* Ti4Al2ON in P-3m1: r2SCAN formation energy -1.44 eV/atom
* Bi2SiO5 in Cmc21: G0W0 with spin-orbit coupling calculated band gap 4.17 eV
* LuP3O9 in Cc: r2SCAN, static, by perturbation theory largest static d for like polarisations 0.72 pm/V, powder-averaged static d 0.437 pm/V
* AlSiCN in Pmn21, temperature: 900, bands: hse06, carriers: holes, doping: 19: AMSET without the carriers' screening of phonons (r2SCAN's bands fitted to HSE06's, with spin-orbit coupling) Seebeck coefficient with 10¹⁹ holes per cm³ at 900 K by AMSET 429 μV/K, peak power factor with holes at 900 K by AMSET 9.4 μW/(cm K²), peak power factor with holes at 900 K by AMSET along the best axis 17.1 μW/(cm K²), ratio of the best axis's peak power factor with holes at 900 K by AMSET to the worst axis's at that doping 22.1, peak figure of merit with holes at 900 K for an assumed lattice 0.52
* Ge2Te3 in R-3m, (0001) surface plane: r2SCAN+rVV10 surface energy 0.19 J/m2
* BaGaIO6 in P312, (2-1-12) surface plane: r2SCAN ionization energy 6.16 eV
* Ag2CdSiSeS3 in Cm: DD-RSH-CAM with spin-orbit coupling calculated excess of the least direct gap over the band gap by DD-RSH-CAM 0.17 eV
* Ruddlesden–Popper Sr4Ti3O10: MPB, on r2SCAN with the gap of HSE06 shortest wavelength at which a waveguide's dispersion is anomalous 686 nm
* ScMg8 in Cmcm: r2SCAN volume 22.6 Å³/atom
* Cs2HfS3 in Cmcm: HSE06 calculated least direct gap 2.93 eV
* 4H-PbI2 in P63mc: an optimally tuned hybrid (PBE-based, with a spin-orbit correction) calculated excess of the least direct gap over the band gap, by the optimally tuned hybrid 0.00 eV
* CaNi4B in P6/mmm: G0W0 from r2SCAN lifetime of electrons at 2 eV by G0W0 6.8 fs, inelastic mean free path of electrons at 2 eV by G0W0 3.1 nm, inelastic mean free path of electrons at 5 eV by G0W0 0.8 nm, lifetime of holes at 2 eV by G0W0 1.9 fs, inelastic mean free path of holes at 2 eV by G0W0 0.3 nm
* orthorhombic PdSe2: HSE06+D3 net magnetic moment 0.00 μB/atom
* YCu3Se3 in R-3: HSE06 volume 20.1 Å³/atom
* CoSbS in P213: Boltzmann equation in r2SCAN+rVV10 share of the lattice thermal conductivity that is tunnelling between modes at 300 K by the Boltzmann equation in r2SCAN 0.46 %, ratio of the best direction's lattice thermal conductivity to the worst's at 300 K by the Boltzmann equation in r2SCAN 1.00, lattice thermal conductivity in its worst direction at 300 K by the Boltzmann equation in r2SCAN 16.38 W/(m K), mean width of the phonons, as a share of their frequency, at 300 K by the Boltzmann equation in r2SCAN 0.33 %, mean lattice thermal conductivity at 300 K by the Boltzmann equation in r2SCAN 16.38 W/(m K); vs lab value: CoSbS (phase not stated): thermal conductivity 9.6 W/(m K) (298 K)
* Ti2Si2O7 in C2/m: r2SCAN, Reuss's bound at 300 K Reuss bulk modulus at 300 K by r2SCAN 154.1 GPa
* HfZrC2 in P4/mmm: G0W0 from r2SCAN lifetime of electrons at 2 eV by G0W0 17.91 fs, inelastic mean free path of electrons at 2 eV by G0W0 17.5 nm, inelastic mean free path of electrons at 5 eV by G0W0 3.2 nm, lifetime of holes at 2 eV by G0W0 13.4 fs, inelastic mean free path of holes at 2 eV by G0W0 6.4 nm
* MgBe3Te4 in P-43m: r2SCAN volume 25.3 Å³/atom
* Bi2CuFeO6 in R3: r2SCAN+U free path beyond which half of the heat is carried at 300 K by the Boltzmann equation in r2SCAN+U 45.6 nm, share of the heat-carrying phonons' scattering that is by four-phonon collisions at 300 K by the Boltzmann equation in r2SCAN+U 9.3 %
* Sm4N2S3 in C2/m: Meep, on r2SCAN with the gap of HSE06 wire-grid extinction ratio at 193 nm 34.3 dB, wire-grid transmittance at 193 nm 25 %
* Na2Sn3O7 in Pnma: r2SCAN, harmonic lowest optical phonon at Γ (negative if imaginary) by r2SCAN 11 cm⁻¹, highest phonon at Γ without the LO shift by r2SCAN 767 cm⁻¹, lowest phonon among the waves that double the cell (negative if imaginary) by r2SCAN 12 cm⁻¹, most imaginary phonon (negative, or 0 if there is none) by r2SCAN 0 cm⁻¹, top of the phonon spectrum by r2SCAN 768 cm⁻¹, mean phonon frequency by r2SCAN 335 cm⁻¹
* Li4Ba3Sn8 in C2/m: r2SCAN volume 28.6 Å³/atom
* La3Sn7 in Cmmm: r2SCAN width of the hyperbolic range of photon energy 0.00 eV, chroma C* 3, lightness L* 81, redness a* 3, yellowness b* 0.0, least plasma energy over polarisations 2.83 eV
* La2O2(O2) in C2/m: HSE06 calculated band gap 5.18 eV
* InGeSe3 in P-31m: r2SCAN+rVV10 largest acousto-optic figure of merit for longitudinal sound 1277.4 10⁻¹⁵ s³/kg, largest Brillouin figure n⁷p²/ρv 3734 10⁻⁹ m² s/kg, change of the mean refractive index with pressure 74.56 10⁻³ per GPa, largest stress-optic coefficient 107.52 per TPa
* SnP3 in R-3m: r2SCAN+rVV10 net magnetic moment 0.00 μB/atom
* LiBa2Ag3Bi4 in P-4m2: PBEsol shear modulus 19 GPa, Young's modulus 51 GPa
* In2Sn3S7 in P21/m: a photodiode's simulation (drift-diffusion, with HSE06's gap and AMSET on r2SCAN's bands) photodiode bandwidth 0.77 GHz, bandwidth-efficiency product 0.77 GHz, saturation current density 151.6 A/cm², quantum efficiency at 355 nm 100 %
* InSnTe in R-3m: r2SCAN electronic permittivity by r2SCAN 11.92
* YAgAl2 in Cmcm: r2SCAN bulk modulus 88 GPa
* La5Ru2 in C2/c: isotropic Eliashberg theory in r2SCAN superconducting temperature by isotropic Eliashberg theory 3.8 K
* hexagonal La2O2S in P-3m1: r2SCAN density 5.72 g/cm³, energy above competing phases -121 meV/atom, cohesive energy 6.75 eV/atom; vs lab value: density 5.77 g/cm³